Compound & Space group & System & experiment & Theory & Remark & Result \\
\hline
Pb3Ge5 & P3m1 & - & - & MS2 & - & density of states within about 0.2 eV of the Fermi level 0.148 states/eV per atom \\
CuRuRhNiAl4 & Pmm2 & +2.25% shear strain between [100] and [010] & - & SCAN & - & density of states within about 0.2 eV of the Fermi level 0.423 states/eV per atom \\
GeGa2Te4 & - & 2D sheet & - & PW91 & - & density of states within about 0.2 eV of the Fermi level 0.250 states/eV per atom \\
PbC & P63/mmc & - & - & r²SCAN & - & density of states within about 0.2 eV of the Fermi level 0.427 states/eV per atom; mean Fermi velocity 7.464 10⁵ m/s \\
Hf2ZrMoN4 & P4mm & at 4 GPa & - & PBE & - & density of states within about 0.2 eV of the Fermi level 0.469 states/eV per atom \\
CuHg3 & Pm-3m & - & - & LDA & - & density of states within about 0.2 eV of the Fermi level 0.323 states/eV per atom; mean Fermi velocity 11.21 10⁵ m/s \\
AgZn & R-3m & - & - & PBE & - & density of states within about 0.2 eV of the Fermi level 0.291 states/eV per atom; energy relative to the CsCl type structure 12.89 meV/atom \\
CuRuMoNi & F-43m & - & - & PBEsol & doubtful & density of states within about 0.2 eV of the Fermi level 1.102 states/eV per atom \\
SrPd2As2 & I4/mmm & - & - & PBE & - & density of states within about 0.2 eV of the Fermi level 0.411 states/eV per atom \\
Li3Al & I4/mmm & - & - & PBE & - & density of states within about 0.2 eV of the Fermi level 0.394 states/eV per atom; mean Fermi velocity 6.944 10⁵ m/s \\
Hf4CN3 & Cmmm & +0.75% uniaxial strain along [010] & - & PBEsol & - & density of states within about 0.2 eV of the Fermi level 0.242 states/eV per atom; energy relative to the unstrained cell 1.161 meV/atom; uniaxial stress, positive in tension 4.124 GPa \\
Li4NbO4 & I4/m & - & - & LDA & - & density of states within about 0.2 eV of the Fermi level 0.032 states/eV per atom \\
Cu2Al3 & R-3m & - & - & LAK & - & density of states within about 0.2 eV of the Fermi level 0.278 states/eV per atom \\
TaNbC2 & P4/mmm & - & - & LDA & - & density of states within about 0.2 eV of the Fermi level 0.342 states/eV per atom; mean Fermi velocity 8.467 10⁵ m/s \\
SrAl2Ag & P4/mmm & - & - & PBEsol & - & density of states within about 0.2 eV of the Fermi level 0.317 states/eV per atom; shear modulus (Hill average) 27.74 GPa; Young's modulus (Hill average) 71.21 GPa; elastic constant C11 64.23 GPa; elastic constant C12 41.94 GPa; elastic constant C13 48.13 GPa \\
MgAg2 & Immm & -2.25% uniaxial strain along [001] & - & PBEsol & - & density of states within about 0.2 eV of the Fermi level 0.294 states/eV per atom; mean Fermi velocity 12.40 10⁵ m/s; energy relative to the unstrained cell 2.112 meV/atom; uniaxial stress, positive in tension -1.940 GPa \\
PtNiAl3 & P3m1 & at 16 GPa & - & PBEsol & - & density of states within about 0.2 eV of the Fermi level 0.195 states/eV per atom \\
NbSiC2 & R3m & - & - & TPSS & - & density of states within about 0.2 eV of the Fermi level 0.449 states/eV per atom; mean Fermi velocity 3.417 10⁵ m/s \\
perovskite-type GdRh3B & - & +3% shear strain between [110] and [001] & - & LDA & - & density of states within about 0.2 eV of the Fermi level 0.672 states/eV per atom; spin polarisation near the Fermi level -0.36 %; largest spin moment on one atom 7.083 μB \\
stage-1 LiC6 & - & +3% biaxial strain in the (0001) plane & - & WC & - & density of states within about 0.2 eV of the Fermi level 0.169 states/eV per atom; energy relative to the unstrained cell 47.97 meV/atom; mean in-plane stress, positive in tension 27.40 GPa \\
Ta3WN4 & Imm2 & +1% biaxial strain in the (010) plane & - & LAK & - & density of states within about 0.2 eV of the Fermi level 0.262 states/eV per atom \\
WPtS4 & P-6m2 & - & - & rev-vdW-DF2 & - & density of states within about 0.2 eV of the Fermi level 0.506 states/eV per atom \\
3R-niobium disulfide & - & - & - & rSCAN & - & density of states within about 0.2 eV of the Fermi level 0.851 states/eV per atom; mean Fermi velocity 2.430 10⁵ m/s \\
γ-TiCu & P4/nmm & at 8 GPa & TiCu (B11, P4/nmm) at ambient pressure: melting point = 985 °C (congruent) & PBEsol & - & density of states within about 0.2 eV of the Fermi level 0.569 states/eV per atom; mean Fermi velocity 4.019 10⁵ m/s; melting point 1341 K \\